Computed values

crystal; space group; method; remark; net moment [μB per atom]
CoRhGe2; C2/m, monoclinic; r²SCAN; the magnetic order is undecided; 0.00
Sc5Ti4N7; R-3m, rhombohedral; r²SCAN; -; 0.00
Sr3In2O5Cl2; P42/mnm, tetragonal; r2SCAN+rVV10; -; 0.00
Ba2Th3As3S2; I4/mmm, tetragonal; r2SCAN+rVV10; -; 0.00
Rb2Lu2Ti3O10; Pbca; r²SCAN; -; 0.00
CuBe4Te3SeI; P1, triclinic; HSE; -; 0.00
LaY3O6; R3, rhombohedral; r²SCAN; -; 0.00
Th3Os4Si4; Immm, orthorhombic; r²SCAN; -; 0.00
CsLuAu2Sb2; P63/mmc, hexagonal; r²SCAN; -; 0.00
LaBi3O6; P1, triclinic; r²SCAN; -; 0.00
Ba2ScGeO3; P4/nmm; r2SCAN+rVV10; -; 0.00
Ga3Al2O6(AsO4); Pmn21; r2SCAN+rVV10; -; 0.00
ScHfW3C5; P3m1; r²SCAN; -; 0.00
Cs2Sr3Ti4O11F2; Fmm2, orthorhombic; r²SCAN; -; 0.00
calcium metatantalate (CaTa2O6); Pbcn, orthorhombic; r²SCAN; -; 0.00
K5LiCa3Ge6As12; P-62m, hexagonal; r²SCAN; -; 0.00